Computed values

HSE06 run on gamma-TiCu, [110], [001] shear strain component = +2.25% finished: density of electronic states g(E) within roughly 0.2 eV on either side of the Fermi level = 0.432 states/eV per atom, Fermi-surface average of vF = 4.692 10⁵ m/s, E(ε) − E(0) = 2.024 meV per atom, σ_shear = 1.855 GPa
HSE06 run on tetragonal barium zinc fluoride Ba2ZnF6 (I4/mmm, no. 139), -3% equibiaxial strain in (110) finished: unit-cell parameter a = 4.145 Å, c = 15.72 Å, density = 5.593 g/cc, mean nearest-neighbour (NN) spacing = 2.255 Å, min. Zn–1NN distance = 1.935 Å, maximum first-shell bond length around zinc = 2.073 Å